First-principles data

NaAcPb2SeS3 (Immm)
functional: r2SCAN meta-GGA
average nearest-neighbor distance around Se (CN = 6): 3.043 Å

Pb6S2Te3Se (No. 8)
functional: HSE06 hybrid DFT
average nearest-neighbor distance around Se (CN = 6): 3.122 Å

Tl2LaAcSeS3 (No. 6)
functional: HSE06 hybrid DFT
average nearest-neighbor distance around Se (CN = 6): 3.178 Å
average nearest-neighbor distance around S (CN = 6): 3.162 Å

ScYNa2Se2S2 (No. 10)
functional: r2SCAN meta-GGA
average nearest-neighbor distance around Se (CN = 6): 2.843 Å
average nearest-neighbor distance around S (CN = 6): 2.848 Å

Sc2Y2SeS3 (No. 6)
functional: r2SCAN meta-GGA
average nearest-neighbor distance around Se (CN = 6): 2.736 Å
average nearest-neighbor distance around S (CN = 6): 2.738 Å

La3Sr3P3Te2Se (No. 8)
functional: r2SCAN meta-GGA
average nearest-neighbor distance around Se (CN = 6): 3.219 Å
average nearest-neighbor distance around Te (CN = 6): 3.297 Å

Bi2Sb2SeSTe4 (No. 10)
functional: r2SCAN+D3(BJ)
average nearest-neighbor distance around Se (CN = 6): 3.038 Å
average nearest-neighbor distance around S (CN = 6): 2.977 Å

Ba9Te2Se (C2/m)
functional: DFT (PBEsol)
average nearest-neighbor distance around Se (CN = 6): 3.239 Å
average nearest-neighbor distance around Te (CN = 6): 3.376 Å

Li2YScSe4 (P2/m)
functional: r2SCAN meta-GGA
average nearest-neighbor distance around Se (CN = 6): 2.800 Å

BaSr2CaSe2S2 (P2/m)
functional: r2SCAN meta-GGA
average nearest-neighbor distance around Se (CN = 6): 3.098 Å
average nearest-neighbor distance around S (CN = 6): 3.097 Å

CaSr2BaSeS3 (No. 6)
functional: r2SCAN meta-GGA
average nearest-neighbor distance around Se (CN = 6): 3.100 Å
average nearest-neighbor distance around S (CN = 6): 3.055 Å